First-principles data

- Hf2Zr3N4 (P-3m1), (0001) surface: RPBE DFT-RPBE adsorption energy E_ad of molecularly adsorbed CO -2.83 eV
- antiperovskite Ca3PbO (110): RPBE DFT-RPBE adsorption energy E_ad of molecularly adsorbed CO -0.70 eV
- orthorhombic TiW2Re (112) (#71): RPBE DFT-RPBE adsorption energy E_ad of molecularly adsorbed CO -1.82 eV
- Mn4FeGe (Cmmm), (010) surface: RPBE DFT-RPBE adsorption energy E_ad of molecularly adsorbed CO -1.42 eV
- HfTi3N2 (Amm2), (010) surface: RPBE DFT-RPBE adsorption energy E_ad of molecularly adsorbed CO -2.23 eV
- FeB-type TiSi (Pnma), (210) surface: RPBE DFT-RPBE adsorption energy E_ad of molecularly adsorbed CO -0.95 eV
- Heusler Co2FeGe (Fm-3m), (110) surface: RPBE DFT-RPBE adsorption energy E_ad of molecularly adsorbed CO -1.55 eV
- V4Al2CN (P-3m1), (10-10) surface: RPBE DFT-RPBE adsorption energy E_ad of molecularly adsorbed CO -1.23 eV